DFT results

Crystal	Symmetry	System	Theory	Remark	Substitution energy [eV]
In2 Pt3	P63/mmc	Na replacing In (site 2 of 3), on 1 of 16 sublattice sites	DFT-HSE06	doubtful	1.9
K2NiF4-type Ca2SiO4	I4/mmm	Mo replacing Si, on 1 of 5 sublattice sites	DFT-PBEsol	-	4.2
Ti5PtZn2	C2/m	Ga substituting for Zn, 1 in 8	DFT-HSE06	-	-0.8
Fe3 Ta2 Ti1	P4/mmm	Mn replacing Fe (14-fold site), on 1 of 12 sublattice sites	MACE-MPA-0 (machine-learned potential)	-	-0.2
V6WGe	Pm-3	Mn substituting for W, 1 in 4	r²SCAN+rVV10	-	-0.3
ZrTi2N	Cmmm	Sn substituting for Ti, 1 in 18	DFT-r2SCAN	-	2.0
YSc4InN6	P3m1	Ti substituting for Sc (site 3 of 4), 1 in 12	DFT-PBEsol	-	0.3
Ga2 Mg1 N4 Si1	I-42m	In replacing Ga, on 1 of 10 sublattice sites	DFT-PBEsol	-	1.4
Rh1 Ru1 V1 Zn1	F-43m	Mo replacing vanadium, on 1 of 8 sublattice sites	PET-MAD-S 1.6 (machine-learned potential)	-	1.1
As4 Ca2 Cu3 Mg1	C222	Co replacing Cu (4-fold site), on 1 of 9 sublattice sites	DFT-PBEsol	-	0.8
MgCdTe2	P1	Ag substituting for Cd (site 1 of 2), 1 in 8	DFT-r2SCAN	-	1.8
Ba7 Ca1	Fm-3m	Hf replacing Ca, on 1 of 4 sublattice sites	DFT-PBEsol	doubtful: a missing or small moment may come from starting with too little spin, or none	2.6
Al6 C3 N2	R-3m	H replacing C (4-fold site), on 1 of 9 sublattice sites	PET-MAD-S 1.6+D3(BJ) (machine-learned potential)	-	1.9
Hf4 S5 Se5 Zr1	Cm	Bi replacing Se (site 5 of 5), on 1 of 10 sublattice sites	HSE06+D3(BJ)	-	3.0
Sc6Sn2Si	P31m	Nb substituting for Sc (12-fold site), 1 in 18	SOGGA	doubtful: it includes the strain energy of another functional's geometry	0.5
Cu3Au-type VIr3	-	Li replacing vanadium, on 1 of 8 sublattice sites	DFT-HSE06	-	1.8
monoclinic As2Te3	-	S replacing As (3-fold site), on 1 of 12 sublattice sites	r²SCAN+D3(BJ)	-	0.8
Ga2 N1 P1	P1	Se replacing P (site 2 of 2), on 1 of 8 sublattice sites	DFT-r2SCAN	-	0.6
akimotoite (MgSiO3)	R-3	Re replacing Si, on 1 of 8 sublattice sites	LAK	doubtful: it includes the strain energy of another functional's geometry	4.9
F5 Ni1 Rb2	P4/mmm	Cs replacing Rb, on 1 of 8 sublattice sites	DFT-PBEsol	doubtful	0.0
MgPtSi	Pnma	Sn substituting for Si, 1 in 16	DFT-HSE06	-	0.6
α′-Ga2S3	Cc	Mn replacing Ga (site 1 of 2), on 1 of 24 sublattice sites	r²SCAN+rVV10	doubtful: it includes the strain energy of another functional's geometry	0.6
Nb2C	P-3m1	Mn substituting for Nb, 1 in 18	r²SCAN+rVV10	-	1.2
La1 Mg1 Pd1 Si2	I-4m2	Sn replacing Si, on 1 of 10 sublattice sites	r²SCAN+SOC	doubtful: it includes the strain energy of another functional's geometry	0.4
Hf2ZrNbS8	P3m1	Cl substituting for S (site 1 of 8), 1 in 32	DFT-PBEsol	doubtful: it includes the strain energy of another functional's geometry	-0.2
Zn2In3	P63/mmc	Hg substituting for In (10-fold site), 1 in 18	mBEEF	doubtful: it includes the strain energy of another functional's geometry	0.2
N4 Ti1 V1 Zr2	R3m	Fe replacing vanadium, on 1 of 4 sublattice sites	MACE-MPA-0 (machine-learned potential)	-	2.3
Cu2 Hg1 I4	P-42m	Br replacing I, on 1 of 16 sublattice sites	DFT-r2SCAN	-	-0.2
Cu2 Hg1 S4 Si1	Pmn21	Se replacing Hg, on 1 of 4 sublattice sites	DFT-r2SCAN	-	2.1
Cu1 K1 Na4 O2 Se1	P4/mmm	Sb replacing Se, on 1 of 4 sublattice sites	DFT (LDA)	doubtful: it includes the strain energy of another functional's geometry	2.9
C14 NbCo2	P63/mmc	Ir replacing Co (site 1 of 2), on 1 of 24 sublattice sites	DFT-PBEsol	-	-0.5
CsCl-type IrAl	-	Mn replacing Ir, on 1 of 16 sublattice sites	PET-OMat-S (machine-learned potential)	-	1.1